crystal & space group & system & theory & remark & result \\
\hline
rynersonite (calcium metatantalate) & - & (201) slab, against: InP & HSE06, as a correction to r2SCAN & - & HSE06-calculated ionization energy (IE) 7.53 eV; depth of the HSE06 conduction band minimum below the vacuum level 2.42 eV \\
niobium dioxyfluoride & Cc & (010) slab & HSE06, as a correction to r2SCAN+rVV10 & a learned potential puts a cut that couldn't be used 0.06 J/m² lower & HSE06-calculated ionization energy (IE) 9.45 eV; depth of the HSE06 conduction band minimum below the vacuum level 5.41 eV \\
ferric titanate & Cmcm & (023) slab & HSE06, as a correction to r2SCAN+U+rVV10 & - & HSE06-calculated ionization energy (IE) 7.61 eV; depth of the HSE06 conduction band minimum below the vacuum level 4.04 eV \\
Nb3CuO8 & P21/c & (001) slab & HSE06, as a correction to r2SCAN+rVV10 & - & HSE06-calculated ionization energy (IE) 7.32 eV; HSE06 electron affinity of the most stable surface 5.57 eV \\